First-principles data

DFT-r2SCAN predicts that Pt₄Co₃W₂ [C2/m] has a minimum tungsten–cobalt bond distance d_min of 2.55 Å and a minimum cobalt–platinum bond distance d_min of 2.60 Å.

r2SCAN+U+rVV10 shifted to the HSE06 gap predicts that CaMnBr4 [C2/m] has a refractive index along a* (λ = 589 nm) of 1.87, a refractive index n in the crystallographic c direction at λ = 589 nm of 1.91 and a refractive index along the b axis at 589 nm of 1.91.

r2SCAN+rVV10 gives Ga₂TlRbI₄ [P2/m] an average electron effective mass of 0.33 m_e.

DFT-r2SCAN gives samarium iodate [P2₁/c] a C44 of 19.2 GPa, a C55 of 16.1 GPa, a C66 of 20.0 GPa, a C15 of 1.1 GPa, a C25 of -8.0 GPa and a C35 of -5.8 GPa.